Computed values

pyridine adsorbed on bare Ni(111), coverage 1.20 per nm², intact
functional: r2SCAN+rVV10
shortest bond from adsorbate C to surface Ni: 2.06 Å
shortest bond from adsorbate N to surface Ni: 1.95 Å
largest change in C–C bond distance upon adsorption: 0.056 Å
largest change in C–N bond distance upon adsorption: 0.051 Å

CH₃CH₂CH₂C adsorbed on the Al/Ni-terminated NiAl(110) surface
functional: rev-vdW-DF2
shortest C–Ni bond length between adsorbate and surface: 1.95 Å
shortest C–Al bond length between adsorbate and surface: 2.14 Å
maximum C–C bond distance in the adsorbate: 1.54 Å

CH₃C(CH₂)NCHCNC on Ni-terminated δ-Ni₂Si(100), axes b < a < c
functional: rev-vdW-DF2
shortest C–Ni bond length between adsorbate and surface: 1.90 Å
shortest N–Si bond length between adsorbate and surface: 1.95 Å
shortest N–Ni bond length between adsorbate and surface: 2.18 Å
maximum C–N bond distance in the adsorbate: 1.43 Å
maximum C–C bond distance in the adsorbate: 1.50 Å